Computed values

[DFT (r2SCAN)] a-InGaZnO4 (low density, 5.24 g/cc), O atom (bonded to 2 In and 2 Zn; 3.12 Å from the defect) at an O vacancy holding one H (charge +1; as H on metal; the missing O was bonded to 2 In and 1 Zn; nearest metals In at 2.0 Å, In at 2.1 Å, Zn at 2.2 Å, Zn at 3.1 Å and Ga at 3.2 Å) (remark: such values missed their lab check; a learned potential made the glass): ¹⁷O quadrupolar coupling constant C_Q = -2.07 MHz, η (EFG) = 0.53